DFT results

Compound  Symmetry  System  Functional  Remark  Effective formation energy at 300 °C and exact stoichiometry [eV]
Al6Re  Cmcm  interstitial Re  r²SCAN  not checked against measurements  2.77